formula	symmetry	case	method	remark	result	lab value
Lu2InS	R-3m	-	optB88-vdW	-	density of states within about 0.2 eV of the Fermi energy 0.424 states/eV per atom; average band velocity magnitude at EF 5.246 10⁵ m/s	-
triclinic ordered K1.5Rb0.5Sn0.5Ge0.5As2	P1	-	RS-DDH	-	calculated energy gap 1.78 eV	-
orthorhombic MoGe2	Fddd	-	vdW-DF2	doubtful: it relaxed to a cell whose proportions differ from the given one's by over 8%	calculated energy gap 0.20 eV	MoGe2 (phase not stated): band gap = 0 eV (metallic, no gap)
rhombohedral ZnSnO3	R32	-	PBEsol	-	me* 0.19 m_0	-
rhombohedral Cd6S3Se2Te	R3m	-	r2SCAN	-	density 5.211 g/cm3; average nearest-neighbour interatomic distance 2.595 Å; lattice parameter along the a axis 4.295 Å; unit-cell edge length c 63.20 Å; mean distance between the cadmium site and the 4 closest atoms 2.635 Å	-
monoclinic Ba2AgAuO4	C2/m	-	HSE06	without LO-TO splitting	top zone-centre optical mode 608 cm⁻¹	-
SbI3Br2Cl6	P-1	at 6 GPa	r2SCAN+D3(BJ)	-	longest Br bond length in the first coordination shell 2.478 Å; change in cell volume -24.16 %	-
LiNaNb2S6	Pmm2	-	PBEsol	-	V/N 24.6 Å³/atom	-
tetragonal ZnSiN2	I-42d	5 GPa	r2SCAN	-	change in cell volume -2.149 %	-
PdPt2Te3Se3	R3	-	LDA	doubtful: it includes the strain energy of another functional's geometry	formation enthalpy -0.39 eV/atom	-
hexagonal MgPd5	P-62m	-	PBEsol	-	density of states within about 0.2 eV of the Fermi energy 1.256 states/eV per atom	-
orthorhombic Sc2NiSb	Amm2	-	r2SCAN	-	wavenumber of the lowest-lying optical phonon at the Brillouin zone centre (negative if imaginary) 92.64 cm⁻¹	-
orthorhombic ordered Ga0.8Al0.2P0.8Sb0.2	Imm2	(001) in-plane biaxial strain of -1%	HSE06	-	longest P bond length in the first coordination shell 2.389 Å; strain perpendicular to the (001) plane 0.873 %	-
β-GaS	P63/mmc	+1% uniaxial strain along [11-20]	r2SCAN+D3(BJ)	-	total energy per atom referenced to zero strain 0.744 meV atom⁻¹; axial stress under uniaxial loading (tensile positive) 1.100 GPa	-
tetragonal SrGaAlS4	P4/nbm	-	HSE06	-	wavenumber of the lowest-lying optical phonon at the Brillouin zone centre (negative if imaginary) 57.92 cm⁻¹	-
Ba2AuCu	Amm2	-	LAK	-	density of states within about 0.2 eV of the Fermi energy 0.736 states/eV per atom; average band velocity magnitude at EF 4.240 10⁵ m/s	-